{"formula": "LaPtSbO6", "sg": "P312", "xc": "PBEsol", "bulk modulus B0 [GPa]": 147}